First-principles data

A (001) slab of lanthanum iron silicide LaFeSi2 (#63) (4.0 Å slab) was studied in PBEsol+SOC, where its electron work function equals 3.68 eV.
Within mBEEF, Sb substituting for Cd in Cd2GeAs4 (Pnma) (1 in 8) (remark: doubtful: it includes the strain energy of another functional's geometry) is found to have a substitutional energy of 1.66 eV.
Within HSE, a (010) slab of intermetallic Pt2NiCuAl6 (#8) (4.1 Å slab) is found to have an electron work function of 4.70 eV.
TaRh8 (I4/mmm) was studied in GGA-PBEsol, where its mean density of states in a window of roughly ±0.2 eV centred on EF equals 1.132 states/eV per atom.
Within GGA-PBEsol, a (110) slab of rubidium lanthanum osmium oxide Rb2LaOsO6 (#225) (6.0 Å slab) is found to have an electron work function of 3.37 eV.
Within r2SCAN+D3(BJ), a (001) slab of copper niobium oxide Cu3Nb2O8 (#2) (17.3 Å slab) (remark: not the ground state; doubtful: it includes the strain energy of another functional's geometry) is found to have an E_surf of 1.24 J/m^2.
An ultrathin sheet of HgPH3 (#11) (3-layer-thick film) was studied in TASK, where its ionization potential (IP) equals 4.99 eV.
Within r²SCAN, Ru substituting for Zn in wurtzite ZnS (P63mc) (1 in 18) is found to have an a of 3.800 Å, a c-axis lattice parameter of 6.274 Å and a relative variation of the volume per atom of 0.131 %.
A (010) slab of intermetallic PdAu2Sn4 (#12) (4.2 Å slab) was studied in vdW-DF3-opt2 (remark: doubtful: it includes the strain energy of another functional's geometry), where its E_surf equals 0.78 J/m^2.
intermetallic Ti6CoCu5 (#35) was studied in r2SCAN+rVV10, where its computed band gap equals 0.00 eV.
Within r²SCAN, the lithium lutetium telluride LiLuTe2 (#166) is found to have an electron effective mass of 0.39 m_0.
SrAsP2 (#8) was studied in MACE-MPA-0 (machine-learned potential), where its polycrystalline shear modulus in the Voigt-Reuss-Hill approximation equals 24.27 GPa, its polycrystalline Young's modulus (Hill) equals 62.39 GPa, its highest Γ-point phonon frequency of the simulation cell equals 322.2 cm⁻¹, its mixing enthalpy with respect to C2/m SrP3 and C2/m SrAs3 equals 17.09 meV atom⁻¹, its polycrystalline Poisson's ratio ν (Hill average) equals 0.285 and its polycrystalline P-wave velocity equals 4.519 km s⁻¹.
The point defect Zr_Ti in intermetallic Ti2ZnSn (#139) (1/18 substitution) was studied in HSE, where its substitutional energy equals -0.10 eV.
Within r²SCAN, the sodium silver chloride NaAg2Cl3 (#139) is found to have an a of 3.933 Å and a c-axis lattice parameter of 16.68 Å.
A (101) slab of intermetallic PdNiCu4 (#123) (10.2 Å slab) was studied in GGA-PBEsol, where its electron work function equals 4.75 eV.
A (11-20) slab of NbZr3C2N2 (#166) (4.8 Å slab) was studied in r²SCAN, where its mean nearest-neighbor separation equals 2.198 Å, its slab thickness d between the centres of the outermost atoms equals 3.226 Å and its shortest interatomic distance d_min equals 2.140 Å.
The point defect Vac_N^× in tantalum niobium nitride TaNbN2 (#189) (36-atom supercell, referenced to the pure elements) was studied in HSE (remark: doubtful: it includes the strain energy of another functional's geometry), where its E_f equals 5.10 eV.
Within vdW-DF3-opt1, the point defect Pb_Ga in strontium gallium silicide Sr4GaSi3 (#25) (1/4 substitution) (remark: doubtful: the average over energy may be far from the value at the Fermi level itself, and can even change the other way) is found to have a mean density of states in a window of roughly ±0.4 eV centred on EF of 0.407 states/eV per atom.
Within GGA-PBEsol, the lanthanum yttrium arsenide La5YAs6 (#12) is found to have a mean atomic volume of 27.7 Å3/atom.
A (001) slab of iridium antimonide IrSb2 (#14) (9.1 Å slab) was studied in r²SCAN, where its mean nearest-neighbor separation equals 2.569 Å, its slab thickness d between the centres of the outermost atoms equals 7.184 Å and its shortest interatomic distance d_min equals 2.528 Å.
The point defect Cl_Se (site 7 of 7) in PtSn3SSe7 (#1) (1/14 substitution) was studied in SG4 (remark: doubtful: it includes the strain energy of another functional's geometry), where its substitutional energy equals -0.46 eV.
Within GGA-PBEsol, the (10-10) surface of CoPt2Ni3 (P-3m1) (6.8 Å film) is found to have an E_surf of 2.25 J/m^2.
Within GGA-PBEsol, the point defect Ge_Al in hafnium aluminum nitride Hf3AlN2 (#194) (1/8 substitution) is found to have a substitutional energy of -0.47 eV.
The point defect As_Se (site 3 of 3) in Mo3NbS2Se6 (#187) (1/18 substitution) was studied in HSE06+D3(BJ), where its substitutional energy equals 1.63 eV.
Within MACE-MPA-0+D3(BJ) (machine-learned potential), the point defect Vac_Se^× (site 2 of 5) in hafnium titanium selenide Hf3Ti2Se10 (#164) (45-atom supercell, referenced to the pure elements) is found to have an E_f of 2.09 eV.
Within HSE, Mg4K2Cs2SbAs3 (#107) is found to have a mean atomic volume of 31.1 Å3/atom.
The point defect Sb_Se (site 4 of 7) in Ta2Hf3S3Se7 (#156) (1/21 substitution) was studied in r2SCAN+D3(BJ), where its mean density of states in a window of roughly ±0.4 eV centred on EF equals 0.361 states/eV per atom.
The point defect Ga_Al (site 2 of 2) in intermetallic MnFeAl2 (#119) (1/18 substitution) was studied in PET-OMat-S (machine-learned potential), where its substitutional energy equals 0.28 eV.
Within GGA-PBEsol, the point defect Ga_Si in yttrium copper silicide YCuSi (#129) (1/8 substitution) is found to have a mean density of states in a window of roughly ±0.4 eV centred on EF of 0.461 states/eV per atom.
Within LDA, a (100) slab of indium telluride In2Te (#63) (6.5 Å slab) is found to have a mean density of states in a window of roughly ±0.2 eV centred on EF of 0.370 states/eV per atom.
The point defect Pb_Al in AlGa3N2P2 (#38) (1/4 substitution) was studied in r²SCAN, where its a equals 3.578 Å, its length of lattice vector b equals 7.078 Å, its c-axis lattice parameter equals 9.985 Å, its average distance from the impurity site to the 2 nearest atoms equals 2.402 Å and its relative variation of the volume per atom equals 3.390 %.
Within LDA, Sc2Mo2BC2 (P1) (remark: doubtful: it includes the strain energy of another functional's geometry) is found to have a mixing enthalpy with respect to C2/m Sc2Mo2C3 and C2/m Sc2Mo2B3 of 21.01 meV atom⁻¹.